Computed values

Q: What does LDA give for Zn substituting for Se (site 2 of 2) in γ-InSe (space group R3m) (1 in 14) (remark: doubtful: it includes the strain energy of another functional's geometry)?
A: The substitution energy is 2.70 eV.

Q: What does LDA give for substitutional In on the Mg site (In_Mg) (site 1 of 2) in high-pressure clinoenstatite (magnesium metasilicate) (space group C2/c, No. 15) (1-in-12 replacement) (remark: doubtful: it includes the strain energy of another functional's geometry)?
A: The substitution energy is 5.98 eV.

Q: What does MACE-MPA-0 (machine-learned potential) give for Hg substituting for Zn in stannite CuZn2InS4 (space group I-42m) (1 in 8)?
A: The substitution energy is 1.44 eV.

Q: What does SevenNet-l3i5 (machine-learned potential) give for Cu substituting for Mn (next to 10 Ir and 2 Mn) in Mn3Ir5 (space group Cmmm) (1 in 12)?
A: The substitution energy is 0.81 eV.

Task: estimate the HSE06 result for P substituting for N (next to 1 C) in MnC4N6 (space group P42/mnm) (1 in 24) (remark: not the ground state).
Answer: substitution energy 1.73 eV

Task: estimate the HSE06+D3(BJ) result for substitutional Hg on the In site (Hg_In) (site 5 of 5) in In5Ga3TeSe7 (space group P3m1, No. 156) (1-in-15 replacement) (remark: doubtful: it includes the strain energy of another functional's geometry).
Answer: substitution energy 1.43 eV

Q: What does LDA give for Li substituting for Si in TaSi2 (space group P3212) (1 in 18) (remark: doubtful: it includes the strain energy of another functional's geometry)?
A: The substitution energy is 1.07 eV.

Q: What does r²SCAN give for substitutional Al on the Zn site (Al_Zn) in NaZnP (space group P63/mmc, No. 194) (1-in-8 replacement)?
A: The substitution energy is 1.05 eV.

Task: estimate the HSE06 result for substitutional Ag on the In site (Ag_In) in Mg5PdIn (space group P4/mmm, No. 123) (1-in-4 replacement).
Answer: substitution energy 0.29 eV

Task: estimate the PET-OMat-S (machine-learned potential) result for substitutional Bi on the Hf site (Bi_Hf) in HfVS4 (space group P-3m1, No. 164) (1-in-6 replacement) (remark: doubtful: it includes the strain energy of another functional's geometry).
Answer: substitution energy 5.46 eV

Q: What does LDA give for substitutional Ag on the Sb site (Ag_Sb) (site 2 of 2) in GST124 (space group R3m, No. 160) (1-in-8 replacement) (remark: doubtful: it includes the strain energy of another functional's geometry)?
A: The substitution energy is 0.75 eV.

Q: What does MACE-MPA-0 (machine-learned potential) give for substitutional Mg on the Nb site (Mg_Nb) in M-gadolinium niobate (1-in-4 replacement)?
A: The substitution energy is 7.13 eV.

Task: estimate the LDA result for substitutional Mn on the As site (Mn_As) in Cu3AsS4 (space group I-42m, No. 121) (1-in-5 replacement) (remark: doubtful: it includes the strain energy of another functional's geometry).
Answer: substitution energy -1.09 eV

Q: What does PBEsol give for Re at the Sn position in Cu3Au-type Ni₃Sn (substitution level 1/8)?
A: The substitution energy is 0.95 eV.

Task: estimate the PBEsol result for Ru substituting for Fe in Fe4Co5 (space group I4/mmm) (1 in 12).
Answer: substitution energy 0.97 eV

Task: estimate the PBEsol result for substitutional Pt on the Ti site (Pt_Ti) in titanium trisulfide (space group P21/m, No. 11) (1-in-8 replacement) (remark: doubtful: it includes the strain energy of another functional's geometry).
Answer: substitution energy 4.31 eV